| compound | space group | case | functional | remark | result |
|---|---|---|---|---|---|
| SnCs$_{2}$Cl$_{4}$ | I4/mmm | - | HSE06 | - | calculated smallest direct band-gap energy E$_{g}$,dir 1.97 eV |
| potassium dysprosium copper oxide KDy2CuO4 | P-3m1, no. 164 | - | r2SCAN+U | 4f moments left out | total magnetic moment per atom 0.00 μB per atom |
| Sn$_{3}$Zr$_{5}$S | P6$_{3}$/mcm | - | r2SCAN | - | atomic volume 21.1 A^3/atom |
| Nb$_{3}$YO$_{6}$ | P6$_{3}$22 | temperature: 300 | Boltzmann equation in PET-MAD, on a structure that the potential relaxed and DFT didn't | - | coherence (tunnelling) conductivity normalised to total κ$_{L}$ at 300 K (BTE, MLIP force constants) 1.68 %; proportion of heat-carrying phonon scattering due to 4-phonon interactions at 300 K (Peierls-Boltzmann equation, machine-learning force field) 4.4 %; κ-weighted median phonon MFP (MLIP, BTE, 300 K) 54.7 nm; κ$_{ph}$(300 K) along a from Boltzmann transport with a machine-learned force field 27.44 W/(m K); κ$_{ph}$,b (300 K, MLIP + BTE) 27.44 W/(m K); c-axis lattice thermal conductivity at 300 K from the Boltzmann transport equation with a machine-learned potential 13.25 W/(m K) |